Calculated properties

CeHSe (No. 109) (U: 5, valence: 3) was studied in r²SCAN+U, with Ce³⁺ and U = 5 eV, where its top of the occupied 4f states (r2SCAN+U) equals -1.4 eV and its position of the lowest unoccupied 4f level (r2SCAN+U) equals 4.4 eV.

the thulium ytterbium sulfide Tm2YbS4 (No. 62) (U: 5, valence: 2, element: Yb) was studied in r²SCAN+U, with Yb²⁺ and U = 5 eV (remark: with that U on Yb alone), where its top of the occupied 4f states (r2SCAN+U) equals 0.9 eV.